First-principles data

reaction HCOOH* → COOH* + H* on Rh(211) precovered with 1.7 hfac per nm², 1.78 nm² cell, hfac: hexafluoroacetylacetonate
functional: harmonic transition-state theory on rev-vdW-DF2
remark: this method missed its lab check on clean surfaces' barriers; the layer has a lower arrangement that the search missed; the search may have missed a lower arrangement of the layer; the saddle is mainly another motion than the bond's breaking
log10(k<sub>1</sub>/s⁻¹), forward step, T = 200 °C: 8.3
log10(k<sub>1</sub>/s⁻¹), forward step, T = 300 °C: 9.1
log10(k<sub>1</sub>/s⁻¹), forward step, T = 400 °C: 9.7
lg(k<sub>rev</sub>/s⁻¹) at 300 °C, site-normalised, unit coverages: 2.7

CoH(PF<sub>3</sub>)<sub>4</sub>(a) → CoH(PF<sub>3</sub>)<sub>3</sub>(a) + PF<sub>3</sub>(a) on Si-terminated CoSi<sub>2</sub>(111) with 2.7 adsorbed N(CH<sub>3</sub>)<sub>2</sub> per nm², slab cell with a surface area of 1.49 nm²
functional: harmonic transition-state theory on rev-vdW-DF2
remark: this method missed its lab check on clean surfaces' barriers; may be too fast, as any rise to the separated fragments isn't counted
log10(k<sub>1</sub>/s⁻¹), forward step, T = 200 °C: -0.2
log10(k<sub>1</sub>/s⁻¹), forward step, T = 300 °C: 2.2
log10(k<sub>1</sub>/s⁻¹), forward step, T = 400 °C: 3.9
base-10 logarithm of the reaction probability per incident gas molecule at 300 °C, if not blocked by the layer: -8.7

SiH* dissociation to H* and Si* on the Ir(100) surface
functional: harmonic transition-state theory on RPBE//rev-vdW-DF2
log10(k<sub>1</sub>/s⁻¹), forward step, T = 200 °C: 4.5
log10(k<sub>1</sub>/s⁻¹), forward step, T = 300 °C: 6.0
log10(k<sub>1</sub>/s⁻¹), forward step, T = 400 °C: 7.1
lg(k<sub>rev</sub>/s⁻¹) at 300 °C, site-normalised, unit coverages: 5.4

the reaction MoO2Cl2* → MoOCl2* + O* on Mo(110) precovered with 7.1 CO per nm², 1.12 nm² cell
functional: harmonic transition-state theory on optB88-vdW//rev-vdW-DF2
remark: the same calculation in rev-vdW-DF2 missed its lab check on clean surfaces' barriers; it may split as it lands; may be too fast, as any rise to the separated fragments isn't counted
log10(k<sub>1</sub>/s⁻¹), forward step, T = 200 °C: 9.5
log10(k<sub>1</sub>/s⁻¹), forward step, T = 300 °C: 10.1
log10(k<sub>1</sub>/s⁻¹), forward step, T = 400 °C: 10.6

the reaction acac* + HCOOH* → Hacac* + HCOO* on Cu(111), Hacac: acetylacetone (enol), acac: acetylacetonate
functional: harmonic transition-state theory on r2SCAN+rVV10//rev-vdW-DF2
remark: the same calculation in rev-vdW-DF2 missed its lab check on barriers; no saddle, as the path falls straight to the products
log10 of the forward rate constant in site⁻¹ s⁻¹ at 200 °C and unit coverages: 12.6
log10 of the forward rate constant in site⁻¹ s⁻¹ at 300 °C and unit coverages: 12.2
log10 of the forward rate constant in site⁻¹ s⁻¹ at 400 °C and unit coverages: 11.9
lg(k<sub>rev</sub>/s⁻¹) at 300 °C, site-normalised, unit coverages: 9.3

NH<sub>3</sub>* + F* -> NH<sub>2</sub>* + HF* on Mo/Si-terminated tetragonal MoSi<sub>2</sub> (110)
functional: harmonic transition-state theory on RPBE//rev-vdW-DF2
log10 of the forward rate constant in site⁻¹ s⁻¹ at 200 °C and unit coverages: -1.6
log10 of the forward rate constant in site⁻¹ s⁻¹ at 300 °C and unit coverages: 0.7
log10 of the forward rate constant in site⁻¹ s⁻¹ at 400 °C and unit coverages: 2.4
lg(k<sub>rev</sub>/s⁻¹) at 300 °C, site-normalised, unit coverages: 10.0

CH<sub>3</sub>N(CH<sub>3</sub>)CH<sub>2</sub>CHNCH<sub>2</sub>* → CH<sub>3</sub>N(CH<sub>3</sub>)CH<sub>2</sub>CHNCH* + H* on the Al-terminated NiAl(100) surface
functional: harmonic transition-state theory on r2SCAN+rVV10//rev-vdW-DF2
remark: the same calculation in rev-vdW-DF2 missed its lab check on barriers
log10(k<sub>1</sub>/s⁻¹), forward step, T = 200 °C: 10.2
log10(k<sub>1</sub>/s⁻¹), forward step, T = 300 °C: 10.7
log10(k<sub>1</sub>/s⁻¹), forward step, T = 400 °C: 11.0
lg(k<sub>rev</sub>/s⁻¹) at 300 °C, site-normalised, unit coverages: 8.7

decomposition of surface-bound CN to atomic C and N on the aluminum-terminated (10-11) facet of Ni<sub>2</sub>Al<sub>3</sub>
functional: harmonic transition-state theory on optB88-vdW//rev-vdW-DF2
remark: the same calculation in rev-vdW-DF2 missed its lab check on barriers
log10(k<sub>1</sub>/s⁻¹), forward step, T = 200 °C: -5.2
log10(k<sub>1</sub>/s⁻¹), forward step, T = 300 °C: -2.0
log10(k<sub>1</sub>/s⁻¹), forward step, T = 400 °C: 0.2
lg(k<sub>rev</sub>/s⁻¹) at 300 °C, site-normalised, unit coverages: -18.8

reaction Cu(P(CH3)3)(acac)* → Cu(P(CH3)3)* + acac* on Al-terminated θ-CuAl2(001) precovered with 8.2 O per nm², 1.83 nm² cell, acac: acetylacetonate
functional: harmonic transition-state theory on r2SCAN+rVV10//rev-vdW-DF2
remark: the same calculation in rev-vdW-DF2 missed its lab check on clean surfaces' barriers; the surface itself rearranges; the layer rearranges into a lower form than its reference; it may split as it lands; the layer has a lower arrangement that the search missed; the saddle has no imaginary mode on a rigid slab; counts from the reactant's rearranged layer; the search may have missed a lower arrangement of the layer; the saddle is mainly another motion than the bond's breaking
log10(k<sub>1</sub>/s⁻¹), forward step, T = 200 °C: 10.8
log10(k<sub>1</sub>/s⁻¹), forward step, T = 300 °C: 11.1
log10(k<sub>1</sub>/s⁻¹), forward step, T = 400 °C: 11.3

reaction Ru(CH2CHCHCH2)(PhEt)* → Ru(PhEt)* + CH2CHCHCH2* on Ru(0001) precovered with 10.1 H per nm², 1.59 nm² cell, PhEt: ethylbenzene
functional: harmonic transition-state theory on rev-vdW-DF2
remark: this method missed its lab check on clean surfaces' barriers; an adsorbate's ring lies on the surface, and has nearly left its metal; the barrier may be far too high, as the path may not begin at the reactant's lowest pose; the search may have missed a lower arrangement of the layer; the saddle is mainly another motion than the bond's breaking; may be too fast, as any rise to the separated fragments isn't counted
log10(k<sub>1</sub>/s⁻¹), forward step, T = 200 °C: -4.3
log10(k<sub>1</sub>/s⁻¹), forward step, T = 300 °C: -1.0
log10(k<sub>1</sub>/s⁻¹), forward step, T = 400 °C: 1.3

PH<sub>2</sub>* → PH* + H* on η2-CuAl(001) (Al/Cu-terminated, axis convention b < c < a)
functional: harmonic transition-state theory on optB88-vdW//rev-vdW-DF2
remark: the same calculation in rev-vdW-DF2 missed its lab check on barriers
log10(k<sub>1</sub>/s⁻¹), forward step, T = 200 °C: 4.3
log10(k<sub>1</sub>/s⁻¹), forward step, T = 300 °C: 5.9
log10(k<sub>1</sub>/s⁻¹), forward step, T = 400 °C: 6.9
lg(k<sub>rev</sub>/s⁻¹) at 300 °C, site-normalised, unit coverages: 4.7

elementary step H<sub>2</sub>O* → OH* + H* on the Si-precovered (15.8 per nm²) Si-terminated PtSi(011) surface, axes b < a < c, slab cell with a surface area of 1.58 nm²
functional: harmonic transition-state theory on r2SCAN+rVV10//rev-vdW-DF2
remark: the same calculation in rev-vdW-DF2 missed its lab check on clean surfaces' barriers; the surface itself rearranges; the search may have missed a lower arrangement of the layer
log10(k<sub>1</sub>/s⁻¹), forward step, T = 200 °C: 13.0
log10(k<sub>1</sub>/s⁻¹), forward step, T = 300 °C: 13.1
log10(k<sub>1</sub>/s⁻¹), forward step, T = 400 °C: 13.0
log10 of the reactive sticking coefficient at 300 °C: -0.6